We ran B3LYP-D4/C-PCM with no outer waters on the neutral complex [Ag(C3H3O4)(H2O)2] in water (distorted T-shaped, singlet, ligand bound by 1 carboxyl O, protonated at carboxyl O; ligand, in any protonation state: malonate) and found that its length of the bond between Ag and the carboxyl O of the ligand is 2.199 Å, its shortest Ag–O_w bond distance is 2.281 Å and its longest Ag–O(aqua) distance is 2.523 Å.